DFT results

rhombohedral BaCa2Mg2In2 [R-3m, rhombohedral], tin on the indium site (Sn_In), 1 in 8 / MS0 (remark: doubtful: it includes the strain energy of another functional's geometry) / substitution energy -0.69 eV
tetragonal Hf3Te2 [I4/mmm, tetragonal], rhodium on the hafnium site (Rh_Hf) (10-fold site), 1 in 15 / PET-OMat-S (machine-learned potential) (remark: doubtful: it includes the strain energy of another functional's geometry) / substitution energy 0.05 eV
SrCuO2 [Cmcm], In substituting for Sr, 1 in 8 / HSE06 (remark: doubtful: the cell isn't fully relaxed) / substitution energy 3.90 eV
SrPt2CuGa [I-4m2], Cd substituting for Cu, 1 in 5 / HSE06 / substitution energy -0.16 eV
monoclinic CrPt4Cu3 [C2/m, monoclinic], palladium on the copper site (Pd_Cu) (next to 4 Cr and 8 Pt), 1 in 12 / HSE06 (remark: doubtful: it includes the strain energy of another functional's geometry) / substitution energy 0.19 eV
GeHfO3 [R3m], Zr substituting for Hf, 1 in 9 / GAM (remark: doubtful: it includes the strain energy of another functional's geometry) / substitution energy 0.28 eV
Ge7S2Te5 [Cm], Bi substituting for Te (site 3 of 5), 1 in 15 / LDA (remark: doubtful: it includes the strain energy of another functional's geometry) / substitution energy 1.37 eV
FeNiAu2 [P4mm], Ag substituting for Ni, 1 in 8 / PBEsol / substitution energy 0.52 eV
rhombohedral Ta4Mo3 [R-3m, rhombohedral], hafnium on the tantalum site (Hf_Ta) (site 1 of 2), 1 in 16 / PBEsol / substitution energy 0.48 eV
monoclinic ordered Mg0.625Zn0.375O [P2/m, monoclinic], calcium on the magnesium site (Ca_Mg) (site 2 of 3), 1 in 10 / HSE06 (remark: doubtful: it includes the strain energy of another functional's geometry) / substitution energy 0.45 eV
monoclinic KTlS3 [Cc, monoclinic], tellurium on the sulfur site (Te_S) (next to 2 S), 1 in 18 / HSE06 (remark: doubtful: it includes the strain energy of another functional's geometry) / substitution energy -0.02 eV
hexagonal MgZnGa [P-6m2, hexagonal], lithium on the zinc site (Li_Zn), 1 in 12 / PET-OMAD-S (machine-learned potential) (remark: doubtful: the cell's symmetry or starting geometry may have kept it from a lower structure) / substitution energy -0.29 eV
hexagonal Y4ZnC2Bi [P-6m2, hexagonal], zirconium on the yttrium site (Zr_Y) (site 2 of 2), 1 in 16 / r2SCAN / substitution energy -0.62 eV
rhombohedral Li2CaMgCl6 [R3, rhombohedral], antimony on the magnesium site (Sb_Mg), 1 in 4 / PBEsol+D3(BJ) (remark: doubtful: it includes the strain energy of another functional's geometry) / substitution energy 5.05 eV
rhombohedral CuGeAsS [R3m, rhombohedral], gallium on the germanium site (Ga_Ge), 1 in 13 / PBEsol / substitution energy -0.73 eV
tetragonal BaPtSnGe2 [I4mm, tetragonal], silver on the platinum site (Ag_Pt), 1 in 5 / r²SCAN+SOC (remark: doubtful: it includes the strain energy of another functional's geometry) / substitution energy 1.44 eV
rhombohedral Mg2HfSnO6 [R3, rhombohedral], lutetium on the hafnium site (Lu_Hf), 1 in 4 / rev-vdW-DF2 (remark: doubtful: it includes the strain energy of another functional's geometry) / substitution energy 3.10 eV
Mg4CuO5 [I4/mmm], Au substituting for Cu, 1 in 5 / MACE-MPA-0 (machine-learned potential) / substitution energy 2.26 eV
Ca3Mg2Ag [P4/mmm], In substituting for Mg, 1 in 8 / vdW-DF-cx (remark: doubtful: it includes the strain energy of another functional's geometry) / substitution energy -0.97 eV
tetragonal ordered Cd0.5Hg0.25Zn0.25S [P-4m2, tetragonal], tellurium on the sulfur site (Te_S) (next to 2 Cd and 2 Hg), 1 in 16 / vdW-DF2 (remark: doubtful: it includes the strain energy of another functional's geometry) / substitution energy 0.74 eV
tetragonal Sr2TaNb4O9 [P4/mmm, tetragonal], nitrogen on the oxygen site (N_O) (next to 2 Ta), 1 in 18 / PBEsol / substitution energy 2.40 eV
rhombohedral Ba2LaRuO6 [R-3, rhombohedral], yttrium on the barium site (Y_Ba), 1 in 6 / HSE06 (remark: not the ground state; doubtful: it includes the strain energy of another functional's geometry) / substitution energy -1.06 eV
AlB2-type magnesium diboride [P6/mmm, hexagonal], nickel on the magnesium site (Ni_Mg), 1 in 8 / r²SCAN+rVV10 (remark: doubtful: it includes the strain energy of another functional's geometry) / substitution energy 0.78 eV
monoclinic Ca3LaTi4O12 [Pm, monoclinic], sulfur on the oxygen site (S_O) (site 4 of 8), 1 in 24 / LDA (remark: doubtful: it includes the strain energy of another functional's geometry) / substitution energy 4.81 eV